Computed values

Task: estimate the r2SCAN+rVV10 result for Mg2PN3(100)/cubic GeTe(110).
Answer: work of separation 0.63 J/m², shortest distance across 1.88 Å and interface dipole -1.52 eV

Task: estimate the r2SCAN meta-GGA result for a Sb/InP(001) Schottky junction.
Answer: interface energy 0.49 J/m²

Task: estimate the r2SCAN+rVV10 result for Ti2AlN(0001)/SnO(001).
Answer: shortest distance across 2.72 Å and interface dipole 0.88 eV

Q: What does r2SCAN+rVV10 with HSE06 band edges give for a Pt3Ge(112) contact on KLaO2(10-14) (remark: this method failed a lab check: a barrier's change between two metals on one substrate)?
A: The electron barrier is 2.66 eV and the hole barrier is 2.47 eV.